Computed values

compound & case & theory & remark & result \\
\hline
isolated Pd adatom at a close-packed step edge of W(110) & - & r2SCAN+rVV10 & the slab's magnetism may be an artefact & energy at the step's foot relative to the terrace -0.262 eV \\
gaseous HfCp2(NH2)2 & name: diamidobis(cyclopentadienyl)hafnium & binary-encounter-Bethe (BEB) theory on Hartree-Fock orbitals with an ωB97M-V threshold & not checked against measurements; Hartree-Fock's electronic state may differ from DFT's & peak total electron-impact ionization cross section 31.1 Å²; electron energy at the peak of the ionization cross section 74 eV \\